DFT results

Q: What does DFT (r2SCAN) give for Sc2Cu in Pnma?
A: The Sc 3d electron count per atom (filled states) is 1.9, the centre of gravity of the occupied Sc 3d states with respect to the Fermi energy is -1.28 eV, the Cu 3d electron count per atom (filled states) is 9.6 and the centre of gravity of the occupied Cu 3d states with respect to the Fermi energy is -3.43 eV.

Task: estimate the DFT (r2SCAN) result for rhombohedral CaPtAl<sub>4</sub>Ge<sub>2</sub> in R-3m, rhombohedral.
Answer: Pt 5d electron count per atom (filled states) 9.1, centre of gravity of the occupied Pt 5d states with respect to the Fermi energy -4.48 eV, Al 3p electron count per atom (filled states) 2.0, centre of gravity of the occupied Al 3p states with respect to the Fermi energy -4.00 eV, Ge 4s electron count per atom (filled states) 1.4 and centre of gravity of the occupied Ge 4s states with respect to the Fermi energy -8.36 eV